First-principles data

Within r²SCAN, Ba1 Ca1 Fe1 N2 (010) [C2/m] (9.9 Å thick film) (remark: not the ground state) is found to have a density of states within about 0.2 eV of the Fermi level of 0.144 states/eV per atom, a spin polarisation near the Fermi level of 86.97 % and a largest spin moment on one atom of 2.266 μB. Within GGA-PBEsol, a thin (100)-oriented layer of Ca1 Ga2 Pt2 (film thickness ~8 Å, plane indexed on the ordered lattice, Sr replacing the outermost Ca atoms) (remark: doubtful) is found to have a density of states within about 0.2 eV of the Fermi level of 0.482 states/eV per atom. Au1 Ca1 Sn1 Y1 [F-43m] was studied in GGA-PBEsol, where its density of states within about 0.2 eV of the Fermi level equals 0.411 states/eV per atom and its mean Fermi velocity equals 4.803 10⁵ m/s. Within DFT-LDA, Ni2 W1 (10-10) [P6/mmm] (10.5 Å thick film) is found to have a density of states within about 0.2 eV of the Fermi level of 0.944 states/eV per atom. Au1 Hf1 Pd2 (110) [P4/mmm] (9.7 Å thick film) was studied in r²SCAN, where its density of states within about 0.2 eV of the Fermi level equals 0.405 states/eV per atom. Within r²SCAN+SOC, MoPt2Ag [P4/mmm] is found to have a density of states within about 0.2 eV of the Fermi level of 0.536 states/eV per atom and a mean Fermi velocity of 5.448 10⁵ m/s. Sn7 Y3 (100) [Cmmm] (6.5 Å thick film) was studied in GGA-PBEsol (remark: doubtful: the cells may differ in a second way, such as a distortion that only some of them made, so their differences needn't come from the stated change), where its density of states within about 0.2 eV of the Fermi level equals 0.743 states/eV per atom. Within HISS, Mg2 Pt3 Sc2 (10-11) [R-3m] (11.6 Å thick film) is found to have a density of states within about 0.2 eV of the Fermi level of 0.403 states/eV per atom. Hf1 Te6 Ti1 Zr1 [Cm] was studied in HSE06+D3(BJ), where its density of states within about 0.2 eV of the Fermi level equals 0.187 states/eV per atom. Au1 In2 (311) [Fm-3m] (5.9 Å thick film) was studied in r²SCAN, where its density of states within about 0.2 eV of the Fermi level equals 0.538 states/eV per atom. orthorhombic NiGe [Pnma] was studied in optB86b-vdW, where its density of states within about 0.2 eV of the Fermi level equals 0.296 states/eV per atom. Within r²SCAN+rVV10, Co1 Pt2 [I4/mmm] is found to have a density of states within about 0.2 eV of the Fermi level of 0.669 states/eV per atom, a mean Fermi velocity of 5.474 10⁵ m/s, a spin polarisation near the Fermi level of -49.13 % and a largest spin moment on one atom of 2.245 μB. Within HSE, Ge2 Ta1 Zr2 [P4/mbm] is found to have a density of states within about 0.2 eV of the Fermi level of 0.310 states/eV per atom. Within HSEsol, Ag1 Au2 Zn4 (10-11) [R-3m] (11.1 Å thick film) is found to have a density of states within about 0.2 eV of the Fermi level of 0.253 states/eV per atom. BaRhIrSn2 [I-4m2] was studied in OFR2, where its density of states within about 0.2 eV of the Fermi level equals 0.408 states/eV per atom. Ca1 Mn2 Sb2 (11-20) [P-3m1] (8.3 Å thick film) was studied in DFT-LDA (remark: not the ground state), where its density of states within about 0.2 eV of the Fermi level equals 1.025 states/eV per atom, its spin polarisation near the Fermi level equals -23.75 % and its largest spin moment on one atom equals 3.610 μB. The (001) surface of Ge3Te4 [C2/m] (12.4 Å film) was studied in GGA-PBEsol, where its density of states within about 0.2 eV of the Fermi level equals 0.359 states/eV per atom. A thin (10-10)-oriented layer of Ag6 Ca1 Sr2 (thickness ≈ 7 Å, indexed as {11-20} in the underlying hexagonal cell, Cu substituted for the outermost Ag) was studied in GAM (remark: doubtful), where its density of states within about 0.2 eV of the Fermi level equals 0.400 states/eV per atom. Mg4Ag3Sn [R-3m] was studied in HSEsol, where its density of states within about 0.2 eV of the Fermi level equals 0.252 states/eV per atom. Within r²SCAN, B2 C1 Ce1 Rh2 (100) [I4/mmm] (7.6 Å thick film) (remark: doubtful: the average over energy may be far from the value at the Fermi level itself, and can even change the other way) is found to have a density of states within about 0.2 eV of the Fermi level of 1.363 states/eV per atom. Within r²SCAN, Cr7 Mo6 (10-11) [R-3m] (12.3 Å thick film) is found to have a density of states within about 0.2 eV of the Fermi level of 1.025 states/eV per atom. The (11-20) surface of Mg3Au2Ag2 [R-3m] (9.2 Å film) was studied in DFT-LDA (remark: doubtful), where its density of states within about 0.2 eV of the Fermi level equals 0.309 states/eV per atom. Within HSE, Hf1 Pt7 (100) [I4/mmm] (3.9 Å thick film) is found to have a density of states within about 0.2 eV of the Fermi level of 0.604 states/eV per atom. Within GGA-PBEsol, C1 N2 Nb2 W1 (11-20) [P-6m2] (7.3 Å thick film) is found to have a density of states within about 0.2 eV of the Fermi level of 0.577 states/eV per atom.